| compound | space group | case | functional | remark | result |
|---|---|---|---|---|---|
| Au₄DyPd₇ (113) surface | P4/mmm | - | RPBE | - | adsorption energy of atomic hydrogen at the GGA-RPBE level -0.61 eV |
| NbOZr₃ (100) surface | Pm3̄m | - | RPBE | - | adsorption energy of atomic hydrogen at the GGA-RPBE level -0.742 eV |
| P₂PrRh₂ (001) surface | P4/nmm | slab: large | RPBE | - | adsorption energy of atomic hydrogen at the GGA-RPBE level -0.33 eV; adsorption energy of atomic nitrogen at the GGA-RPBE level 0.18 eV; DFT-RPBE ΔΔE_ads(H − N) -0.511 eV |
| BaPd₅Si₂ (001) surface | Immm | - | RPBE | - | adsorption energy of atomic hydrogen at the GGA-RPBE level -0.15 eV |
| Fe₇Ge (001) surface | I4/mmm | - | RPBE | - | adsorption energy of atomic hydrogen at the GGA-RPBE level -0.54 eV; adsorption energy of atomic nitrogen at the GGA-RPBE level -1.18 eV; DFT-RPBE ΔΔE_ads(H − N) 0.638 eV |
| Co₆FeGe (101̄0) surface | P6̄m2 | - | RPBE | - | adsorption energy of atomic hydrogen at the GGA-RPBE level -0.44 eV; adsorption energy of atomic sulfur at the GGA-RPBE level -2.00 eV; DFT-RPBE ΔΔE_ads(H − S) 1.56 eV |
| Se₃Zr₂ (101̄) surface | C2/m | - | RPBE | - | adsorption energy of atomic hydrogen at the GGA-RPBE level 0.40 eV; E_ads of OH (RPBE) -0.90 eV; RPBE ΔΔE_ads (H − OH) 1.30 eV |
| ordered Mg₀.₇₅Zn₀.₂₅Te (100) surface | P4̄3m | - | RPBE | - | adsorption energy of atomic hydrogen at the GGA-RPBE level 1.49 eV |
| Cs₂HgPd₂ (0001) surface | R3̄m | - | RPBE | - | adsorption energy of atomic hydrogen at the GGA-RPBE level 0.14 eV |
| Mn₃S₆W (112̄3) surface | R3 | - | RPBE | - | adsorption energy of atomic hydrogen at the GGA-RPBE level -0.37 eV |
| YCoGa5 | P4/mmm | - | RPBE | −0.27 eV on another face | adsorption energy of atomic hydrogen at the GGA-RPBE level 0.14 eV |
| Ag₄Sn (121) surface | I4/m | - | RPBE | - | adsorption energy of atomic hydrogen at the GGA-RPBE level 0.29 eV |
| NbOs₃Ta₄ (010) surface | Pmmm | slab: large | RPBE | - | adsorption energy of atomic hydrogen at the GGA-RPBE level -0.873 eV |
| Hf₄N₃ (101̄1) surface | R3m | - | RPBE | - | adsorption energy of atomic hydrogen at the GGA-RPBE level -1.271 eV |
| GaN₃Zr₄ (101̄0) surface | P6₃/mmc | - | RPBE | - | adsorption energy of atomic hydrogen at the GGA-RPBE level -0.59 eV; E_ads of OH (RPBE) -1.768 eV; RPBE ΔΔE_ads (H − OH) 1.17 eV |
| CaY (0001) surface | R3̄m | - | RPBE | - | adsorption energy of atomic hydrogen at the GGA-RPBE level -0.75 eV; adsorption energy of atomic oxygen at the GGA-RPBE level -2.90 eV; DFT-RPBE ΔΔE_ads(H − O) 2.15 eV |
| Cu₂NdSn₂ (401̄) surface | C2/m | - | RPBE | - | adsorption energy of atomic hydrogen at the GGA-RPBE level 0.34 eV; adsorption energy of atomic sulfur at the GGA-RPBE level -1.17 eV; DFT-RPBE ΔΔE_ads(H − S) 1.51 eV |
| ZrNi2Zn3 | P6/mmm | - | RPBE | - | adsorption energy of atomic hydrogen at the GGA-RPBE level -0.52 eV; E_ads of CO (RPBE) -1.731 eV; RPBE ΔΔE_ads (H − CO) 1.21 eV |
| Mn11Pd21 | P4/mmm | (111) surface | RPBE | - | adsorption energy of atomic hydrogen at the GGA-RPBE level -0.36 eV |
| HfNi₂Si₃ (001) surface | I4/mmm | slab: large | RPBE | - | adsorption energy of atomic hydrogen at the GGA-RPBE level -0.456 eV |
| NdRh₂Sn₄ (100) surface | Pnma | - | RPBE | - | adsorption energy of atomic hydrogen at the GGA-RPBE level 0.00 eV; E_ads of CO (RPBE) -0.971 eV; RPBE ΔΔE_ads (H − CO) 0.97 eV |
| maslovite (BiPtTe) | - | (100) face | RPBE | - | adsorption energy of atomic hydrogen at the GGA-RPBE level -0.16 eV; E_ads of OOH (RPBE) 4.07 eV; RPBE ΔΔE_ads (H − OOH) -4.23 eV |
| As₂PPt₄Sr₂ (114) surface | I4̄m2 | - | RPBE | - | adsorption energy of atomic hydrogen at the GGA-RPBE level -0.12 eV; E_ads of CO (RPBE) -1.16 eV; RPBE ΔΔE_ads (H − CO) 1.04 eV |
| NO₂Ti₆ (21̄1̄1) surface | P3̄1m | - | RPBE | - | adsorption energy of atomic hydrogen at the GGA-RPBE level -1.12 eV |